crystal  symmetry  system  method  remark  result
Ti2TaSn  Cmcm  -  r²SCAN+SOC  -  formation energy per atom -0.30 eV per atom
RbRhSe2  R3m  -  DFT-PBEsol  -  lowest optical phonon frequency at Γ (imaginary shown as negative) 74.00 cm⁻¹
Ga6Se5S  Cm  -  r²SCAN+rVV10  doubtful: it includes the strain energy of another functional's geometry  alloy formation enthalpy from the R-3m parent compounds GaS and GaSe 2.393 meV/atom
Hf2LiIn  P4/mmm  -  r²SCAN-L  -  theoretical energy gap 0.00 eV
MoFe4  I4/m  -  DFT-PBEsol  -  magnetic moment 1.63 μB per atom
Cd4STe3  Pmm2  -  PET-MAD-S 1.6 (machine-learned potential)  -  Voigt–Reuss–Hill shear modulus 13.08 GPa; Hill-averaged Young's modulus 35.52 GPa; Poisson's ratio (Voigt–Reuss–Hill average) 0.358; v_L (polycrystal) 3.270 km/s; v_t (polycrystal) 1.539 km/s; θ_D^el 161.6 K
orthorhombic PtGe  -  biaxially strained by +3% in the (001) plane  DFT-HSE06  without LO-TO splitting  ω_max(Γ) 248 cm⁻¹
CdAs2PbO6  R3  -  DFT-HSE06  -  theoretical minimum vertical band gap 2.366 eV
Sn6Si3Ge  R3m  -  DFT-r2SCAN  -  cell volume per atom 29.1 Å^3/atom
Al2BiSbO8  Immm  -  SOGGA11  -  cell volume per atom 10.9 Å^3/atom
Cd5SSe3Te  R3m  at 8 GPa  TPSS  -  theoretical energy gap 0.30 eV
AgScPbO4  I-4  -  SevenNet-l3i5 (machine-learned potential)  -  formation energy per atom -1.41 eV per atom
Hf2TiNbN4  P3m1  -  MACE-MPA-0 (machine-learned potential)  -  formation energy per atom -1.59 eV per atom
Al2Ga2TiO8  C2/m  -  HSEsol  -  bulk elastic modulus 192 GPa
Pt2CuAl  Pmmm  -  DFT (LDA)  -  cell volume per atom 13.3 Å^3/atom
Sc6IrRu3Tl2  I4mm  -  DFT-PBEsol  -  v_L (polycrystal) 4.605 km/s; v_t (polycrystal) 2.507 km/s; θ_D^el 317.2 K